formula	symmetry	system	theory	remark	result
rhombohedral LaYO3 (lanthanum yttrium oxide)	R-3, rhombohedral	under 6 GPa pressure	PET-OMat-S (machine-learned potential)	-	volume 15.5 Å^3/atom
monoclinic Ta2NbVC3	Cm, monoclinic	lattice parameters set to Ta2HfVC3 values	r2SCAN	-	DOS within ~0.2 eV of E_F 0.436 states/eV per atom
TaNb5W4Co2	I4mm	on the lattice of TaNb5W4Mo2	PBEsol	-	net spin moment 0.22 μB per atom
orthorhombic Sr2In2S5	Ima2, orthorhombic	-	r2SCAN	-	volume 26.2 Å^3/atom
rhombohedral Na3InCl6	R3, rhombohedral	under 3 GPa pressure	HSE06	-	change in cell volume -9.723 %
Mg2ZrMnN4	P2/m	-	PBEsol	-	volume 10.2 Å^3/atom
orthorhombic Rh3Pd	Imm2, orthorhombic	lattice parameters set to Co3Pd values	PBEsol	-	average nearest-neighbor distance ⟨d_NN⟩ 2.514 Å; mean Rh-site bond distance (CN = 12) 2.538 Å
Mn6FeGaO2	Fm-3m	-	PBEsol+DMFT	-	theoretical bandgap 0.00 eV
orthorhombic ordered In0.75Ga0.25As	Amm2, orthorhombic	+3% isotropic strain within the (001) plane	r2SCAN50	-	volume 28.3 Å^3/atom
tetragonal LuInAl2O6	P4/mmm, tetragonal	-	SevenNet-l3i5 (machine-learned potential)	-	volume 10.0 Å^3/atom
trigonal Pd2Ni	P-3m1, trigonal	-	HSE06	-	net spin moment 0.64 μB per atom
TiCu2	Cmcm	-	HSEsol	-	DOS within ~0.2 eV of E_F 0.337 states/eV per atom; spin polarisation in the vicinity of the Fermi level -7.03 %; maximum local spin moment 0.898 μ_B
Sc5MnPd4	P4/mmm	no spin	PBEsol	-	volume 16.9 Å^3/atom
In4B3P6Sb	R3m	-	PBEsol	without LO-TO splitting	highest phonon wavenumber at q = 0 (without LO–TO splitting) 720 cm⁻¹
orthorhombic TaTi2	Cmmm, orthorhombic	-	r2SCAN-L	doubtful: it includes the strain energy of another functional's geometry	formation energy 0.12 eV atom⁻¹
Zr2Co2Ag	P4/mbm	-	PET-OMat-S (machine-learned potential)	without LO-TO splitting	highest phonon wavenumber at q = 0 (without LO–TO splitting) 220 cm⁻¹